First-principles data

When a neutral Zn vacancy (site 1 of 4) in Zn4S3Te in R3m (32-atom cell) is calculated with LDA, the maximum site-projected spin moment is 0.000 μB.
When a silicon atom occupying an aluminum lattice site (Si_Al) (site 1 of 2) in orthorhombic RuNiCu2Al4 in Amm2 (substitution level 1/16) is calculated with r2SCAN, the unit cell dimension a is 3.016 Å, the unit cell dimension b is 5.749 Å, the c lattice constant is 11.65 Å, the doped-site bond distance d_avg, averaged over the 14 nearest neighbours is 2.687 Å and the change in average atomic volume is -0.480 %.
When the Au (11-20) surface (d_slab = 10.3 Å) is calculated with r2SCAN, the work function is 4.97 eV. In the lab, Au (Fm-3m) shows a work function of 5.1 eV (approximate).
When the (010) surface of NiAsS in Pca21 (5.6 Å film) is calculated with LDA, the work function is 4.83 eV.
When a manganese atom occupying a cobalt lattice site (Mn_Co) (next to 2 Co and 10 Cu) in orthorhombic Co2PtCu5 in Cmmm (substitution level 1/8) is calculated with PBEsol, the energy of substitution is -0.38 eV.
When neutral antisite iridium on the cobalt sublattice (Ir_Co) (site 4 of 5) in monoclinic IrCo5 in Cm (Co-rich environment, 36 atoms per supercell) is calculated with PET-OMat-S (machine-learned potential), the E_f is 0.01 eV.
We ran HSE06 on neutral antisite molybdenum on the tellurium sublattice (Mo_Te) (site 5 of 6) in monoclinic ordered W0.25Mo0.75Se0.5Te1.5 in Cm (24-atom supercell, elemental reference states) (remark: doubtful: it includes the strain energy of another functional's geometry) and found that its E_f is 4.55 eV.
We ran PBEsol on the (10-11) surface of VNi6Ge6 in P6/mmm (7.5 Å film) and found that its magnetization M is 0.15 μB per atom.
When the cubic ScAuZnAl (110) surface in F-43m (d_slab = 4.5 Å) is calculated with optB88-vdW, the work function is 4.37 eV.
We ran r2SCAN on the monoclinic Ba2ThAg2Se5 (010) surface in C2/m (d_slab = 8.7 Å) and found that its ionization energy is 4.76 eV.
We ran r2SCAN+rVV10 on the cubic MnNi2Zn (110) surface in Fm-3m (d_slab = 8.0 Å) and found that its electronic DOS in a window of about ±0.2 eV centered on the Fermi energy is 0.559 states/eV per atom and its maximum site-projected spin moment is 4.023 μB.
We ran HSE06 on orthorhombic ordered PbSe0.8Te0.2 in Immm and found that its computed minimum direct energy gap is 0.777 eV.
When neutral antisite cobalt on the zinc sublattice (Co_Zn) in cubic ScCo4Zn in F-43m (24-atom supercell, elemental reference states) is calculated with r2SCAN, the E_f is 0.46 eV.
When a silver atom occupying an iridium lattice site (Ag_Ir) in rhombohedral Mg2IrAl3 in R-3m (substitution level 1/8) is calculated with r2SCAN, the electronic DOS in a window of about ±0.4 eV centered on the Fermi energy is 0.343 states/eV per atom.
We ran r2SCAN+D3(BJ) on a neutral selenium vacancy (V_Se) (site 1 of 6) in trigonal HfSnSSe3 in P3m1 (36-atom supercell) and found that its mean outward displacement of first-shell atoms from the defect site is 0.043 Å and its max. displacement of host atoms is 0.592 Å.
We ran PBEsol+SOC on a neutral magnesium vacancy (V_Mg) (site 2 of 2) in rhombohedral Mg2AlBiO6 in R3 (40-atom supercell) and found that its total spin magnetic moment of the cell is 2 μB, its maximum site-projected spin moment is 0.293 μB and its magnitude of the largest atomic orbital magnetic moment is 0.003 μB.